First-principles data

Calculations on F on O's site in anatase TiO2 [I41/amd] (in its lowest form at each charge) with hybrid DFT (HSE06) (remark: an unsure charge correction; not checked against measurements) yield a ΔEf (q = +1, EF = E_VBM) at a hydrostatic volume change ΔV/V0 = +1.5% of -42 meV, a formation enthalpy change of the defect in charge state +1 with +2% equibiaxial strain in the (001) plane, Fermi energy at the valence-band edge of -57 meV and a change in defect formation energy at +1% strain under uniaxial stress along [100] for charge state +1, most favorable orientation, Fermi level at the VBM of -13 meV.